Relaxed structures from a DFT study of interstitial Ga at the Lomer edge dislocation in Si (Fd-3m)

They can include metastable forms and reference structures, such as a clean host or a free molecule. Learned potentials proposed many of the starting structures, and made any amorphous part.

The defect in the dipole's cell (GaSi560, charge -1), relaxed in r2SCAN:
561
Lattice="19.118 -19.3038 -1.9265 19.1181 19.3038 1.9234 0 0 15.3992" pbc="T T T"
Si 19.197 -17.249 -0.002
Si 21.216 -15.867 -0.004
Si 17.393 -15.835 -0.004
Si 15.896 -11.676 -0.002
Si 19.632 -11.738 -0.003
Si 23.473 -11.737 -0.004
Si 12.125 -11.553 -0.002
Si 25.454 -10.376 -0.005
Si 10.192 -10.288 -0.001
Si 14.051 -10.291 -0.002
Si 17.787 -10.315 -0.002
Si 21.558 -10.346 -0.004
Si 8.276 -6.469 -0.001
Si 12.121 -6.467 -0.001
Si 15.835 -6.304 -0.002
Si 19.542 -6.193 -0.003
Si 23.401 -6.173 -0.005
Si 27.341 -6.067 -0.01
Si 31.28 -6.066 -0.009
Si 10.198 -5.236 -0.001
Si 6.492 -5.02 -0.001
Si 13.906 -5.018 -0.001
Si 17.591 -4.811 -0.003
Si 21.406 -4.802 -0.004
Si 25.296 -4.748 -0.011
Si 33.329 -4.747 -0.008
Si 29.311 -4.628 -0.033
Si 9.011 -1.243 -0.001
Si 11.394 -1.24 0
Si 5.412 -0.764 -0.001
Si 14.992 -0.762 -0.002
Si 1.537 -0.708 -0.001
Si 18.858 -0.71 -0.002
Si 22.718 -0.678 -0.006
Si 35.9 -0.666 -0.006
Si 26.65 -0.55 -0.015
Si 31.958 -0.539 -0.016
Si 18.846 -18.591 1.923
Si 17.581 -14.482 1.923
Si 21.396 -14.497 1.922
Si 19.534 -13.105 1.922
Si 23.399 -13.139 1.921
Si 15.826 -12.99 1.922
Si 10.195 -9.007 1.924
Si 14.054 -9.005 1.923
Si 17.789 -8.979 1.922
Si 21.558 -8.956 1.921
Si 25.45 -8.943 1.921
Si 29.312 -8.937 1.922
Si 8.261 -7.745 1.924
Si 12.129 -7.743 1.924
Si 15.899 -7.618 1.923
Si 19.637 -7.561 1.922
Si 23.479 -7.573 1.921
Si 27.378 -7.5 1.921
Si 10.201 -3.99 1.924
Si 6.587 -3.718 1.924
Si 13.816 -3.716 1.924
Si 17.402 -3.456 1.922
Si 21.219 -3.435 1.921
Si 25.133 -3.364 1.92
Si 33.48 -3.358 1.923
Si 29.305 -3.235 1.922
Si 8.511 -2.476 1.923
Si 11.89 -2.475 1.925
Si 4.987 -2.098 1.924
Si 15.417 -2.095 1.923
Si 19.213 -2.052 1.923
Si 23.061 -2.021 1.923
Si 35.57 -2.015 1.921
Si 27.049 -1.927 1.923
Si 31.564 -1.916 1.921
Ga 29.272 -0.354 1.924
Si 7.944 1.894 1.924
Si 12.455 1.894 1.924
Si 3.939 2.021 1.924
Si 16.448 2.026 1.925
Si 20.297 2.056 1.924
Si 24.077 2.108 1.925
Si 34.525 2.107 1.92
Si 27.613 2.482 1.922
Si 30.995 2.483 1.923
Si 10.202 3.108 1.924
Si 6.048 3.34 1.923
Si 14.349 3.344 1.925
Si 18.29 3.438 1.926
Si 22.1 3.469 1.925
Si 25.683 3.722 1.923
Si 32.924 3.725 1.922
Si 29.304 3.996 1.922
Si 8.261 7.476 1.923
Si 12.13 7.476 1.924
Si 16.033 7.567 1.925
Si 19.87 7.567 1.925
Si 23.606 7.626 1.923
Si 27.377 7.75 1.923
Si 10.197 8.919 1.923
Si 14.056 8.928 1.924
Si 17.947 8.959 1.925
Si 21.716 8.988 1.924
Si 25.451 9.012 1.923
Si 23.68 12.998 1.923
Si 16.106 13.135 1.924
Si 19.972 13.111 1.924
Si 18.107 14.499 1.923
Si 21.925 14.49 1.923
Si 19.199 -17.248 3.849
Si 21.217 -15.867 3.847
Si 17.392 -15.837 3.848
Si 15.896 -11.676 3.847
Si 19.632 -11.737 3.847
Si 23.473 -11.737 3.846
Si 12.126 -11.552 3.849
Si 25.454 -10.376 3.847
Si 10.192 -10.289 3.849
Si 14.051 -10.29 3.848
Si 17.787 -10.316 3.847
Si 21.558 -10.346 3.846
Si 8.276 -6.469 3.849
Si 12.121 -6.467 3.848
Si 15.835 -6.304 3.848
Si 19.542 -6.192 3.846
Si 23.4 -6.173 3.846
Si 10.198 -5.236 3.849
Si 6.492 -5.02 3.849
Si 13.906 -5.018 3.848
Si 17.591 -4.811 3.847
Si 21.406 -4.802 3.847
Si 9.011 -1.243 3.849
Si 11.394 -1.241 3.85
Si 5.412 -0.765 3.849
Si 14.992 -0.762 3.848
Si 1.538 -0.708 3.85
Si 18.858 -0.71 3.849
Si 35.9 -0.667 3.85
Si 7.549 0.544 3.849
Si 12.855 0.547 3.849
Si 3.604 0.668 3.849
Si 20.662 0.718 3.85
Si 34.101 0.779 3.845
Si 10.198 4.569 3.849
Si 6.174 4.737 3.848
Si 25.601 5.026 3.849
Si 33.013 5.029 3.847
Si 8.237 6.031 3.848
Si 12.159 6.034 3.85
Si 23.669 6.311 3.847
Si 27.384 6.475 3.848
Si 31.229 6.475 3.847
Si 21.719 10.324 3.848
Si 25.455 10.297 3.848
Si 14.056 10.362 3.849
Si 16.029 11.734 3.849
Si 19.873 11.744 3.849
Si 23.61 11.684 3.848
Si 12.131 11.805 3.849
Si 22.117 15.846 3.848
Si 18.29 15.869 3.848
Si 20.306 17.253 3.847
Si 27.34 -6.067 3.852
Si 31.279 -6.065 3.853
Si 25.295 -4.748 3.853
Si 33.328 -4.747 3.854
Si 29.31 -4.628 3.877
Si 22.717 -0.678 3.85
Si 26.648 -0.549 3.859
Si 31.957 -0.54 3.859
Si 16.795 0.679 3.85
Si 24.504 0.785 3.851
Si 28.098 1.274 3.888
Si 30.506 1.278 3.887
Si 14.218 4.74 3.85
Si 18.106 4.807 3.85
Si 21.913 4.82 3.852
Si 29.307 5.241 3.85
Si 16.108 6.169 3.851
Si 19.965 6.202 3.851
Si 17.949 10.35 3.85
Si 18.846 -18.592 5.773
Si 17.583 -14.481 5.773
Si 21.397 -14.496 5.772
Si 19.535 -13.104 5.772
Si 23.4 -13.139 5.771
Si 15.832 -12.984 5.776
Si 10.196 -9.006 5.773
Si 14.054 -9.004 5.772
Si 17.79 -8.978 5.771
Si 21.558 -8.955 5.771
Si 25.449 -8.944 5.774
Si 29.311 -8.935 5.773
Si 8.261 -7.744 5.774
Si 12.129 -7.743 5.773
Si 15.9 -7.617 5.772
Si 19.637 -7.56 5.771
Si 23.478 -7.573 5.772
Si 27.375 -7.499 5.778
Si 10.201 -3.99 5.774
Si 6.587 -3.719 5.774
Si 13.816 -3.716 5.774
Si 17.402 -3.456 5.772
Si 21.222 -3.434 5.771
Si 25.163 -3.342 5.771
Si 33.456 -3.341 5.773
Si 29.305 -3.12 5.771
Si 8.511 -2.476 5.773
Si 11.89 -2.476 5.774
Si 4.987 -2.098 5.774
Si 15.417 -2.096 5.773
Si 19.214 -2.053 5.774
Si 23.069 -2.027 5.773
Si 35.562 -2.021 5.773
Si 27.066 -1.904 5.777
Si 31.554 -1.899 5.776
Si 7.944 1.894 5.774
Si 12.455 1.894 5.774
Si 3.94 2.021 5.774
Si 16.447 2.026 5.775
Si 20.295 2.057 5.774
Si 24.078 2.108 5.779
Si 34.523 2.106 5.775
Si 27.598 2.501 5.817
Si 31.008 2.503 5.816
Si 10.202 3.108 5.774
Si 6.048 3.34 5.773
Si 14.348 3.344 5.776
Si 18.289 3.438 5.776
Si 22.1 3.467 5.78
Si 25.672 3.735 5.781
Si 32.934 3.737 5.78
Si 29.303 3.999 5.779
Si 8.26 7.476 5.774
Si 12.13 7.477 5.775
Si 16.032 7.568 5.776
Si 19.869 7.568 5.776
Si 23.606 7.626 5.773
Si 27.377 7.752 5.773
Si 10.197 8.919 5.775
Si 14.056 8.929 5.776
Si 17.947 8.96 5.776
Si 21.716 8.987 5.773
Si 25.451 9.013 5.773
Si 23.68 12.998 5.772
Si 16.106 13.135 5.774
Si 19.971 13.112 5.773
Si 18.106 14.5 5.774
Si 21.925 14.49 5.773
Si 19.198 -17.248 7.697
Si 21.216 -15.867 7.696
Si 17.391 -15.839 7.696
Si 15.901 -11.669 7.698
Si 19.634 -11.736 7.696
Si 23.473 -11.737 7.697
Si 12.127 -11.548 7.698
Si 25.454 -10.377 7.698
Si 10.192 -10.286 7.699
Si 14.053 -10.287 7.698
Si 17.791 -10.311 7.697
Si 21.56 -10.345 7.696
Si 8.276 -6.469 7.699
Si 12.121 -6.468 7.698
Si 15.835 -6.304 7.698
Si 19.541 -6.193 7.696
Si 23.403 -6.17 7.695
Si 27.348 -6.047 7.697
Si 31.27 -6.045 7.698
Si 10.198 -5.236 7.699
Si 6.492 -5.02 7.699
Si 13.905 -5.018 7.699
Si 17.591 -4.812 7.697
Si 21.405 -4.802 7.696
Si 25.295 -4.742 7.696
Si 33.328 -4.742 7.698
Si 29.31 -4.582 7.699
Si 9.011 -1.243 7.698
Si 11.394 -1.241 7.699
Si 5.412 -0.765 7.699
Si 14.991 -0.763 7.698
Si 1.538 -0.709 7.699
Si 18.855 -0.711 7.698
Si 22.717 -0.677 7.696
Si 35.9 -0.666 7.697
Si 26.651 -0.551 7.697
Si 31.956 -0.545 7.698
Si 7.549 0.543 7.699
Si 12.855 0.547 7.699
Si 3.604 0.668 7.698
Si 16.794 0.678 7.7
Si 20.66 0.717 7.699
Si 24.515 0.772 7.699
Si 34.094 0.769 7.696
Si 28.112 1.236 7.71
Si 30.494 1.24 7.711
Si 10.198 4.569 7.699
Si 6.174 4.738 7.698
Si 14.218 4.741 7.701
Si 18.105 4.807 7.7
Si 21.91 4.822 7.703
Si 25.592 5.035 7.705
Si 33.021 5.036 7.704
Si 29.307 5.251 7.701
Si 8.237 6.03 7.699
Si 12.159 6.034 7.7
Si 16.108 6.169 7.701
Si 19.962 6.204 7.702
Si 23.663 6.318 7.702
Si 27.381 6.478 7.699
Si 31.232 6.479 7.698
Si 21.718 10.326 7.697
Si 25.454 10.298 7.697
Si 14.056 10.361 7.703
Si 17.948 10.351 7.7
Si 16.029 11.735 7.701
Si 19.872 11.745 7.698
Si 23.609 11.685 7.697
Si 12.133 11.806 7.706
Si 22.116 15.846 7.698
Si 18.288 15.87 7.699
Si 20.305 17.252 7.698
Si 18.846 -18.592 9.622
Si 17.583 -14.48 9.619
Si 21.397 -14.497 9.621
Si 19.536 -13.104 9.62
Si 23.399 -13.14 9.62
Si 15.832 -12.984 9.619
Si 10.196 -9.006 9.624
Si 14.055 -9.004 9.623
Si 17.79 -8.978 9.623
Si 21.559 -8.954 9.62
Si 25.452 -8.939 9.621
Si 29.312 -8.932 9.622
Si 8.261 -7.744 9.624
Si 12.129 -7.743 9.624
Si 15.9 -7.617 9.623
Si 19.637 -7.56 9.622
Si 23.479 -7.571 9.621
Si 27.379 -7.49 9.621
Si 10.2 -3.99 9.624
Si 6.587 -3.719 9.624
Si 13.816 -3.716 9.623
Si 17.401 -3.456 9.622
Si 21.221 -3.434 9.621
Si 25.162 -3.344 9.62
Si 33.457 -3.342 9.623
Si 29.305 -3.114 9.622
Si 8.511 -2.476 9.623
Si 11.89 -2.476 9.624
Si 4.987 -2.098 9.624
Si 15.417 -2.096 9.623
Si 19.213 -2.053 9.623
Si 23.066 -2.025 9.622
Si 35.563 -2.02 9.622
Si 27.056 -1.9 9.622
Si 31.559 -1.898 9.622
Si 7.944 1.894 9.623
Si 12.455 1.894 9.624
Si 3.94 2.021 9.623
Si 16.447 2.026 9.624
Si 20.296 2.057 9.623
Si 24.084 2.103 9.623
Si 34.522 2.103 9.62
Si 27.613 2.484 9.622
Si 30.997 2.485 9.623
Si 10.202 3.107 9.624
Si 6.048 3.34 9.623
Si 14.348 3.343 9.625
Si 18.289 3.438 9.625
Si 22.103 3.464 9.625
Si 25.685 3.722 9.622
Si 32.923 3.725 9.621
Si 29.305 3.996 9.622
Si 8.261 7.476 9.624
Si 12.13 7.477 9.625
Si 16.032 7.567 9.626
Si 19.866 7.57 9.625
Si 23.6 7.633 9.623
Si 27.375 7.756 9.623
Si 10.197 8.92 9.625
Si 14.057 8.928 9.627
Si 17.945 8.961 9.626
Si 21.711 8.993 9.623
Si 25.449 9.015 9.623
Si 23.68 12.998 9.623
Si 16.104 13.138 9.624
Si 19.972 13.111 9.624
Si 18.106 14.499 9.624
Si 21.925 14.489 9.623
Si 19.199 -17.248 11.546
Si 21.217 -15.867 11.546
Si 17.393 -15.837 11.543
Si 15.896 -11.676 11.548
Si 19.633 -11.737 11.545
Si 23.473 -11.738 11.544
Si 12.126 -11.552 11.548
Si 25.453 -10.377 11.544
Si 10.192 -10.289 11.549
Si 14.051 -10.29 11.548
Si 17.787 -10.316 11.548
Si 21.558 -10.345 11.545
Si 8.276 -6.469 11.549
Si 12.121 -6.467 11.549
Si 15.835 -6.304 11.548
Si 19.542 -6.192 11.546
Si 23.403 -6.17 11.546
Si 27.349 -6.047 11.545
Si 31.27 -6.045 11.546
Si 10.198 -5.236 11.549
Si 6.492 -5.02 11.549
Si 13.906 -5.018 11.549
Si 17.591 -4.811 11.547
Si 21.406 -4.802 11.546
Si 25.295 -4.742 11.545
Si 33.328 -4.742 11.547
Si 29.31 -4.582 11.545
Si 9.011 -1.243 11.548
Si 11.394 -1.241 11.549
Si 5.412 -0.765 11.549
Si 14.991 -0.763 11.548
Si 1.538 -0.708 11.548
Si 18.855 -0.711 11.547
Si 22.717 -0.677 11.547
Si 35.9 -0.666 11.546
Si 26.651 -0.551 11.546
Si 31.957 -0.544 11.545
Si 7.549 0.543 11.548
Si 12.855 0.547 11.549
Si 3.604 0.668 11.548
Si 16.794 0.678 11.549
Si 20.659 0.717 11.548
Si 24.515 0.771 11.548
Si 34.094 0.77 11.544
Si 28.113 1.236 11.533
Si 30.495 1.241 11.536
Si 10.198 4.569 11.549
Si 6.174 4.737 11.547
Si 14.218 4.74 11.55
Si 18.106 4.806 11.549
Si 21.911 4.822 11.548
Si 25.593 5.035 11.54
Si 33.021 5.036 11.539
Si 29.307 5.25 11.543
Si 8.238 6.03 11.548
Si 12.159 6.033 11.549
Si 16.109 6.168 11.55
Si 19.963 6.203 11.549
Si 23.663 6.318 11.544
Si 27.382 6.478 11.546
Si 31.232 6.479 11.545
Si 21.718 10.326 11.55
Si 25.454 10.298 11.548
Si 14.054 10.366 11.549
Si 16.028 11.736 11.55
Si 19.872 11.745 11.55
Si 23.609 11.685 11.548
Si 12.13 11.814 11.549
Si 22.116 15.846 11.548
Si 18.288 15.87 11.548
Si 20.306 17.251 11.547
Si 17.947 10.352 11.55
Si 27.598 2.502 13.426
Si 31.01 2.502 13.431
Si 18.846 -18.591 13.471
Si 17.581 -14.482 13.469
Si 21.396 -14.497 13.471
Si 19.535 -13.104 13.47
Si 23.399 -13.139 13.47
Si 15.827 -12.99 13.473
Si 10.195 -9.007 13.473
Si 14.054 -9.005 13.473
Si 17.789 -8.979 13.472
Si 21.558 -8.956 13.47
Si 25.449 -8.944 13.468
Si 29.312 -8.935 13.47
Si 8.261 -7.745 13.474
Si 12.129 -7.743 13.473
Si 15.899 -7.618 13.473
Si 19.637 -7.56 13.471
Si 23.478 -7.573 13.469
Si 27.375 -7.499 13.464
Si 10.201 -3.99 13.474
Si 6.587 -3.718 13.474
Si 13.816 -3.716 13.473
Si 17.402 -3.455 13.472
Si 21.222 -3.433 13.471
Si 25.164 -3.343 13.47
Si 33.456 -3.34 13.472
Si 29.306 -3.12 13.472
Si 8.511 -2.476 13.473
Si 11.89 -2.476 13.474
Si 4.987 -2.098 13.474
Si 15.417 -2.096 13.473
Si 19.214 -2.052 13.472
Si 23.068 -2.026 13.471
Si 35.562 -2.021 13.47
Si 27.066 -1.904 13.467
Si 31.554 -1.899 13.467
Si 7.944 1.894 13.473
Si 12.455 1.894 13.474
Si 3.94 2.021 13.473
Si 16.447 2.026 13.474
Si 20.296 2.057 13.473
Si 24.08 2.107 13.469
Si 34.525 2.107 13.465
Si 10.202 3.107 13.474
Si 6.048 3.34 13.472
Si 14.348 3.343 13.474
Si 18.289 3.438 13.475
Si 22.101 3.466 13.472
Si 25.673 3.735 13.464
Si 32.935 3.737 13.463
Si 29.304 3.999 13.465
Si 8.261 7.476 13.472
Si 12.13 7.477 13.473
Si 16.033 7.567 13.473
Si 19.869 7.568 13.474
Si 23.606 7.626 13.473
Si 27.377 7.751 13.472
Si 10.197 8.92 13.472
Si 14.057 8.927 13.472
Si 17.947 8.96 13.474
Si 21.716 8.987 13.474
Si 25.451 9.013 13.473
Si 23.68 12.998 13.473
Si 16.104 13.138 13.475
Si 19.971 13.112 13.474
Si 18.106 14.5 13.473
Si 21.925 14.49 13.473
Si 7.549 0.544 15.398
Si 12.855 0.547 15.399
Si 3.604 0.668 15.398
Si 16.795 0.679 15.399
Si 20.662 0.718 15.397
Si 24.506 0.784 15.398
Si 34.102 0.78 15.392
Si 28.098 1.275 15.355
Si 30.506 1.277 15.36
Si 10.198 4.569 15.398
Si 6.174 4.737 15.397
Si 14.219 4.74 15.399
Si 18.106 4.806 15.399
Si 21.913 4.82 15.398
Si 25.601 5.026 15.397
Si 33.014 5.029 15.395
Si 29.307 5.241 15.393
Si 8.237 6.03 15.397
Si 12.159 6.034 15.398
Si 16.109 6.169 15.399
Si 19.965 6.202 15.398
Si 23.669 6.311 15.399
Si 27.385 6.475 15.397
Si 31.229 6.475 15.396
Si 17.949 10.35 15.399
Si 21.719 10.324 15.398
Si 25.455 10.297 15.398
Si 14.057 10.361 15.395
Si 16.03 11.734 15.398
Si 19.873 11.744 15.398
Si 23.61 11.684 15.398
Si 12.134 11.805 15.391
Si 22.116 15.846 15.398
Si 18.287 15.87 15.398
Si 20.305 17.252 15.397
